Simulation summary

We ran r²SCAN+rVV10+SOC on SnGa₅P₂As₂Sb₂ [No. 1] (closely spaced dopants) (remark: doubtful: it includes the strain energy of another functional's geometry) and found that its interaction energy of the pair (negative for attraction) is -0.262 eV. We ran GGA-PBEsol on the (11-20) surface plane of Ga₂Ir₂LaSr [No. 164] (4.3 Å thick layer) and found that its theoretical band gap is 0.0 eV. When ZnPtIrMg [No. 216] is calculated with r2SCAN meta-GGA, the lattice constant a is 6.111 Å. When the neutral point defect Ag_{Au} in AgAuYCa [No. 216] (32-atom host supercell) is calculated with r2SCAN meta-GGA, the mean outward shift of the defect site's first shell of neighbours is 0.035 Å and the largest shift of a host atom is 0.048 Å.